orthorhombic HgO, applied [100]–[001] shear of +2.25% | HSE06+D3 | energy relative to the unstrained cell 0.205 meV/atom | shear stress 0.174 GPa
GeSi5C5Sn (P3m1), +1.6% biaxial strain in the (0001) plane | DFT-PBEsol (remark: doubtful) | energy relative to the unstrained cell 6.759 meV/atom
SnPbGe4S2Te4 (Cm), +3% biaxial strain in the (001) plane | DFT-PBEsol | energy relative to the unstrained cell 8.805 meV/atom | mean in-plane stress, positive in tension 1.733 GPa
chalcostibite CuSbS2 (No. 62), -0.5% [001] uniaxial strain | DFT-PBEsol | energy relative to the unstrained cell 0.110 meV/atom | uniaxial stress, positive in tension -0.357 GPa
CsTlO2 (R-3m), -0.75% biaxial strain in the (0001) plane | DFT (LDA) | energy relative to the unstrained cell 1.175 meV/atom | mean in-plane stress, positive in tension -1.470 GPa
SnCa2Te3 (No. 71), -2% [010] uniaxial strain | DFT-PBEsol | energy relative to the unstrained cell 4.523 meV/atom | uniaxial stress, positive in tension -2.396 GPa
SnGeO4 (No. 65), (001) plane strained biaxially by +3%, remaining dimensions unchanged | AM05 | energy relative to the unstrained cell 20.94 meV/atom | mean in-plane stress, positive in tension 9.121 GPa
monoclinic HfO2 (No. 14), applied [100]–[010] shear of +3% | DFT-r2SCAN | energy relative to the unstrained cell 4.593 meV/atom | shear stress 4.244 GPa